Calculated properties

According to r²SCAN+rVV10, hexagonal Rh₂SbTe₂ (P6₃/mmc) has an E_form of -0.5 eV/atom.
According to PBE, hexagonal Au₂Th (P6/mmm) has an E_form of -0.7 eV/atom.
At the PBE level, hexagonal Co₂P shows an E_form of -0.5 eV/atom. When Co2P (Pnma) is measured, the formation enthalpy is -45 kcal/mol (298 K).
At the r2SCAN level, Li47N11Te7 (Cm) shows an E_form of -0.7 eV/atom.